r2SCAN+rVV10 predicts that Ga3SbAs2 in I-4m2, tetragonal has an average volume per atom of 24 Å^3/atom.
r²SCAN gives Mg19SbC2ON7S2 (10-10) in P63/mmc, hexagonal a surface energy per unit area of 1.1 J/m2.
r²SCAN predicts that AlCO2N in C2/c, monoclinic has a density of 3.35 g cm⁻³ and a cohesive energy of 5.91 eV per atom.
r²SCAN predicts that FeRuGe in Pnma, orthorhombic has a magnetic moment per atom of 1.1 μB/atom.
r²SCAN predicts that Mn2SiN3 (001) in Cmc21, orthorhombic has a surface energy per unit area of 1.3 J/m2.
r²SCAN gives Ba2TiSiP4 in Fddd, orthorhombic a magnetic moment per atom of 0.0 μB/atom.
r2SCAN+rVV10 predicts that Si2CO2 in Cmc21 has an average volume per atom of 11 Å^3/atom.
r²SCAN gives Y7Zn2H10 in I4/mmm, tetragonal a density of 4.75 g cm⁻³, an energy above the lowest-energy combination of other phases of 1 meV per atom, a cohesive energy of 3.62 eV per atom and an electronic DOS g(E_F) of 0.27 per eV per atom.